Calculated properties

According to r²SCAN+SOC, electrons in the conduction band of cubic perovskite RbMgF<sub>3</sub> has a S (900 K, doping 1e+18 cm⁻³) of -541 uV/K, a S (900 K, doping 1e+19 cm⁻³) of -344 uV/K and a S (900 K, doping 1e+20 cm⁻³) of -161 uV/K.